Computed values

Calculations on the (110) facet of CrMn2Si (#123) (film 7.9 angstroms in thickness) with GGA-PBEsol (remark: doubtful) yield an E_vac − E_F of 4.85 eV.
Calculations on the (010) facet of La6BiSe5 (#12) (film 19.5 angstroms in thickness) with GGA-PBEsol yield an E_vac − E_F of 2.40 eV.
With r²SCAN+rVV10+SOC, we obtain for the (001) facet of Ru5PdGa6 (#71) (film 19.1 angstroms in thickness) an E_vac − E_F of 4.85 eV.
Calculations on the (101) surface of Rh5Pd (P4/mmm) (10.4 Å film) with r²SCAN+SOC yield an E_vac − E_F of 4.75 eV.
With HSE06+D3(BJ), we obtain for a sheet of Hf2Ti2Se5Te3 (Pm) (1 layer) an E_vac − E_F of 4.92 eV.
With r²SCAN+rVV10, we obtain for a sheet of SnMoS3Se (#12) (2-layer) an E_vac − E_F of 5.96 eV.
Calculations on the (001) facet of Ti4NiAl7 (#71) (film 18.0 angstroms in thickness) with GGA-PBEsol yield an E_vac − E_F of 4.31 eV.
With LDA, we obtain for the (100) facet of NiHfAs2 (#129) (film 3.8 angstroms in thickness) an E_vac − E_F of 5.40 eV.
Calculations on the (11-20) facet of Co3NiCu2 (#187) (film 7.4 angstroms in thickness) with vdW-DF2 yield an E_vac − E_F of 4.30 eV.
Calculations on the (001) facet of CrNi2 (#139) (film 5.3 angstroms in thickness) with MVS yield an E_vac − E_F of 4.43 eV.
With rVV10, we obtain for a sheet of ThBrCl (P21/m) (2 layers) an E_vac − E_F of 4.80 eV.
Calculations on the (010) facet of Rh2CoCu2Al5 (#38) (film 8.3 angstroms in thickness) with r²SCAN (remark: doubtful) yield an E_vac − E_F of 4.78 eV.
With r²SCAN, we obtain for a (110) film of MnFeAl2 (thickness t ≈ 8 Å) (remark: doubtful) an E_vac − E_F of 4.55 eV.
Calculations on the (11-20) facet of YScSe2 (#160) (film 9.6 angstroms in thickness) with GGA-PBEsol yield an E_vac − E_F of 3.22 eV.
With r²SCAN+D3(BJ), we obtain for the (11-20) facet of Sr2RhZn (#160) (film 8.6 angstroms in thickness) an E_vac − E_F of 2.69 eV.
Calculations on a (010) film of Hf2Co2Zn (about 10 Å thick (on the ordered crystal's own axes)) with HSE yield an E_vac − E_F of 3.84 eV.
With r²SCAN, we obtain for the (110) facet of Ti3Fe4Ga (#123) (film 6.2 angstroms in thickness) (remark: doubtful) an E_vac − E_F of 4.51 eV.
Calculations on the (110) facet of TiRuIrAl (#216) (film 8.5 angstroms in thickness) with LDA (remark: doubtful) yield an E_vac − E_F of 4.84 eV.
Calculations on a (001) film of LaPdIn2 (about 11 Å thick, with zinc in place of the outermost indium) with HSE yield an E_vac − E_F of 3.81 eV.
Calculations on the (101) facet of Ta2NbAl2 (#127) (film 12.4 angstroms in thickness) with LDA yield an E_vac − E_F of 3.81 eV.
Calculations on the (100) facet of PdAu2Sn6 (#12) (film 5.0 angstroms in thickness) with HSE12s yield an E_vac − E_F of 4.47 eV.
Calculations on the (100) surface of Pd5Ag2 (C2/c) (12.3 Å film) with HSE yield an E_vac − E_F of 4.95 eV.
Calculations on the (100) facet of AgIn5Sb (#107) (film 6.6 angstroms in thickness) with HSE (remark: doubtful: the cells may differ in a second way, such as a distortion that only some of them made, so their differences needn't come from the stated change) yield an E_vac − E_F of 3.86 eV.
With GGA-PBEsol, we obtain for a (001) film of MnO2 (about 10 Å thick, with S for the outermost O) an E_vac − E_F of 5.81 eV.